{"formula": "Rb2GeBr3Cl2I", "sg": "Cm", "case": "Cm ordering, 60% unlike pairs", "xc": "optB88-vdW", "median optical transition energy E_med [eV]": 6.420}
{"formula": "NaHTe", "sg": "P4/nmm", "xc": "HSE06+BSE", "median optical transition energy E_med [eV]": 5.100}
{"formula": "zinc-blende SnTe", "xc": "r2SCAN", "median optical transition energy E_med [eV]": 2.808, "energy relative to the NiAs-type phase [meV per atom]": 246.6}
{"formula": "HfSiC2", "sg": "R3m", "case": "+1.5% uniaxial deformation along [0001]", "xc": "r2SCAN", "median optical transition energy E_med [eV]": 4.817, "E_strain [meV per atom]": 3.173, "σ_uniaxial (tensile > 0) [GPa]": 5.249}
{"formula": "Rb2MgIBr3", "sg": "Immm", "case": "P = 1.5 GPa", "xc": "MGGAC", "median optical transition energy E_med [eV]": 9.781}
{"formula": "rhombohedral S", "sg": "R-3", "xc": "r2SCAN+rVV10", "median optical transition energy E_med [eV]": 5.910}
{"formula": "InSiTe3", "sg": "P-31m", "xc": "r2SCAN", "median optical transition energy E_med [eV]": 3.611}
{"formula": "GeS", "sg": "Amm2", "case": "fixed SnS cell", "xc": "rev-vdW-DF2", "median optical transition energy E_med [eV]": 3.005}
{"formula": "PbSnMgTe3", "sg": "C2", "xc": "AK13", "median optical transition energy E_med [eV]": 2.692}
{"formula": "CaHfPb2O6", "sg": "F-43m", "xc": "PBEsol", "median optical transition energy E_med [eV]": 6.008}
{"formula": "Y2Sc2InN5", "sg": "Immm", "xc": "PBEsol", "median optical transition energy E_med [eV]": 4.248, "energy relative to the ordered Imm2 structure [meV per atom]": 4.557}
{"formula": "scheelite CaWO4", "case": "+2.25% [110]/[001] shear strain", "xc": "PBEsol", "median optical transition energy E_med [eV]": 8.035, "E_strain [meV per atom]": 0.571, "shearing stress (τ) [GPa]": 0.628}
{"formula": "Al5P2As3", "sg": "I-4m2", "case": "P = 4 GPa", "xc": "RS-DDH", "median optical transition energy E_med [eV]": 5.702}
{"formula": "MgMoN2", "sg": "P63/mmc", "xc": "mTASK", "median optical transition energy E_med [eV]": 5.431}
{"formula": "Bi2Te3", "sg": "P21/m", "xc": "optPBE-vdW", "median optical transition energy E_med [eV]": 2.141}
{"formula": "InSeBr", "sg": "P3m1", "xc": "rev-vdW-DF2", "median optical transition energy E_med [eV]": 4.831}
{"formula": "Sc2SiO5", "sg": "Pnma", "xc": "r2SCAN", "median optical transition energy E_med [eV]": 9.253}
{"formula": "N", "sg": "C2221", "case": "P = 2 GPa", "xc": "r2SCAN+D3(BJ)", "median optical transition energy E_med [eV]": 11.36}
{"formula": "Li3N", "sg": "P6/mmm", "xc": "HSE06+BSE", "median optical transition energy E_med [eV]": 3.365}
{"formula": "PbTiAs2O8", "sg": "C2/m", "case": "fixed BaTiAs2O8 cell", "xc": "HSE06+BSE", "median optical transition energy E_med [eV]": 6.485}
{"formula": "pyrochlore Bi2Sn2O7", "sg": "Fd-3m", "case": "+2% uniaxial strain along [110]", "xc": "revTPSS", "median optical transition energy E_med [eV]": 5.985, "E_strain [meV per atom]": 3.141, "σ_uniaxial (tensile > 0) [GPa]": 3.753}
{"formula": "SrCu2GeS4", "sg": "I-42m", "xc": "r2SCAN", "median optical transition energy E_med [eV]": 5.609}
{"formula": "CdGeMg2O4", "sg": "Pmm2", "case": "fixed CdSnMg2O4 cell", "xc": "rev-vdW-DF2", "median optical transition energy E_med [eV]": 4.719}
{"formula": "Mg5Se4Te", "sg": "I4/mmm", "xc": "r2SCAN", "median optical transition energy E_med [eV]": 5.947}